scalar-relativistic r2SCAN gives the beryllium–rubidium neutral-atom pair in isolation (minimum-energy electronic state among those found) a splitting between the two lowest-energy electron configurations found (R = 2.6 Å) of 0.10 eV, a splitting between the two lowest-energy electron configurations found (R = 2.8 Å) of 0.11 eV and a splitting between the two lowest-energy electron configurations found (R = 3 Å) of 0.29 eV.

scalar-relativistic r2SCAN predicts that the lithium–potassium neutral-atom pair in isolation (minimum-energy electronic state among those found) has a splitting between the two lowest-energy electron configurations found (R = 1.4 Å) of 0.48 eV, a splitting between the two lowest-energy electron configurations found (R = 1.5 Å) of 0.42 eV, a splitting between the two lowest-energy electron configurations found (R = 1.6 Å) of 0.38 eV, a splitting between the two lowest-energy electron configurations found (R = 1.8 Å) of 0.39 eV, a splitting between the two lowest-energy electron configurations found (R = 2 Å) of 0.47 eV and a splitting between the two lowest-energy electron configurations found (R = 2.2 Å) of 0.58 eV.

scalar-relativistic r2SCAN predicts that the scandium–indium neutral-atom pair in isolation (minimum-energy electronic state among those found) has a splitting between the two lowest-energy electron configurations found (R = 0.35 Å) of 0.22 eV, a splitting between the two lowest-energy electron configurations found (R = 0.4 Å) of 0.08 eV, a splitting between the two lowest-energy electron configurations found (R = 0.45 Å) of 0.65 eV, a splitting between the two lowest-energy electron configurations found (R = 0.5 Å) of 0.97 eV, a splitting between the two lowest-energy electron configurations found (R = 0.6 Å) of 0.16 eV and a splitting between the two lowest-energy electron configurations found (R = 0.9 Å) of 0.99 eV.

scalar-relativistic r2SCAN predicts that an isolated pair of neutral V and Ag atoms (lowest electronic state found) has a splitting between the two lowest-energy electron configurations found (R = 0.25 Å) of 0.48 eV, a splitting between the two lowest-energy electron configurations found (R = 0.35 Å) of 0.41 eV, a splitting between the two lowest-energy electron configurations found (R = 0.4 Å) of 0.35 eV, a splitting between the two lowest-energy electron configurations found (R = 0.45 Å) of 0.10 eV, a splitting between the two lowest-energy electron configurations found (R = 0.5 Å) of 0.29 eV and a splitting between the two lowest-energy electron configurations found (R = 0.6 Å) of 0.01 eV.

scalar-relativistic r2SCAN predicts that the nickel–bismuth neutral-atom pair in isolation (minimum-energy electronic state among those found) has a splitting between the two lowest-energy electron configurations found (R = 1.4 Å) of 0.88 eV, a splitting between the two lowest-energy electron configurations found (R = 1.5 Å) of 0.20 eV, a splitting between the two lowest-energy electron configurations found (R = 1.6 Å) of 0.24 eV, a splitting between the two lowest-energy electron configurations found (R = 1.8 Å) of 0.46 eV, a splitting between the two lowest-energy electron configurations found (R = 2 Å) of 0.06 eV and a splitting between the two lowest-energy electron configurations found (R = 2.2 Å) of 0.16 eV.

scalar-relativistic r2SCAN gives the sulfur–tungsten neutral-atom pair in isolation (minimum-energy electronic state among those found) a splitting between the two lowest-energy electron configurations found (R = 0.8 Å) of 0.10 eV, a splitting between the two lowest-energy electron configurations found (R = 0.9 Å) of 0.71 eV, a splitting between the two lowest-energy electron configurations found (R = 1.1 Å) of 0.03 eV, a splitting between the two lowest-energy electron configurations found (R = 1.2 Å) of 0.10 eV, a splitting between the two lowest-energy electron configurations found (R = 1.3 Å) of 0.80 eV and a splitting between the two lowest-energy electron configurations found (R = 1.4 Å) of 0.81 eV.

scalar-relativistic r2SCAN predicts that the fluorine–rhenium neutral-atom pair in isolation (minimum-energy electronic state among those found) has a splitting between the two lowest-energy electron configurations found (R = 0.35 Å) of 0.19 eV, a splitting between the two lowest-energy electron configurations found (R = 0.45 Å) of 0.20 eV, a splitting between the two lowest-energy electron configurations found (R = 0.5 Å) of 0.59 eV, a splitting between the two lowest-energy electron configurations found (R = 0.6 Å) of 0.87 eV, a splitting between the two lowest-energy electron configurations found (R = 0.7 Å) of 0.51 eV and a splitting between the two lowest-energy electron configurations found (R = 1.3 Å) of 0.27 eV.

scalar-relativistic r2SCAN gives the carbon–strontium neutral-atom pair in isolation (minimum-energy electronic state among those found) a splitting between the two lowest-energy electron configurations found (R = 0.125 Å) of 0.82 eV, a splitting between the two lowest-energy electron configurations found (R = 0.15 Å) of 0.14 eV, a splitting between the two lowest-energy electron configurations found (R = 0.2 Å) of 0.45 eV, a splitting between the two lowest-energy electron configurations found (R = 0.25 Å) of 0.69 eV, a splitting between the two lowest-energy electron configurations found (R = 0.3 Å) of 0.21 eV and a splitting between the two lowest-energy electron configurations found (R = 0.35 Å) of 0.87 eV.

scalar-relativistic r2SCAN predicts that the xenon–lanthanum neutral-atom pair in isolation (minimum-energy electronic state among those found) has a splitting between the two lowest-energy electron configurations found (R = 0.35 Å) of 0.70 eV, a splitting between the two lowest-energy electron configurations found (R = 0.4 Å) of 0.95 eV, a splitting between the two lowest-energy electron configurations found (R = 0.5 Å) of 0.73 eV, a splitting between the two lowest-energy electron configurations found (R = 0.7 Å) of 0.08 eV, a splitting between the two lowest-energy electron configurations found (R = 0.8 Å) of 0.52 eV and a splitting between the two lowest-energy electron configurations found (R = 0.9 Å) of 0.04 eV.

scalar-relativistic r2SCAN gives the krypton–cesium neutral-atom pair in isolation (minimum-energy electronic state among those found) a splitting between the two lowest-energy electron configurations found (R = 1.2 Å) of 0.81 eV, a splitting between the two lowest-energy electron configurations found (R = 1.3 Å) of 0.78 eV, a splitting between the two lowest-energy electron configurations found (R = 1.4 Å) of 0.08 eV, a splitting between the two lowest-energy electron configurations found (R = 1.5 Å) of 0.07 eV and a splitting between the two lowest-energy electron configurations found (R = 1.6 Å) of 0.60 eV.

scalar-relativistic r2SCAN predicts that the nitrogen–iridium neutral-atom pair in isolation (minimum-energy electronic state among those found) has a splitting between the two lowest-energy electron configurations found (R = 0.5 Å) of 0.59 eV and a splitting between the two lowest-energy electron configurations found (R = 0.7 Å) of 0.72 eV.

scalar-relativistic r2SCAN predicts that the tantalum–thallium neutral-atom pair in isolation (minimum-energy electronic state among those found) has a splitting between the two lowest-energy electron configurations found (R = 1.8 Å) of 0.04 eV, a splitting between the two lowest-energy electron configurations found (R = 2 Å) of 0.11 eV, a splitting between the two lowest-energy electron configurations found (R = 2.2 Å) of 0.23 eV, a splitting between the two lowest-energy electron configurations found (R = 2.4 Å) of 0.02 eV and a splitting between the two lowest-energy electron configurations found (R = 2.6 Å) of 0.14 eV.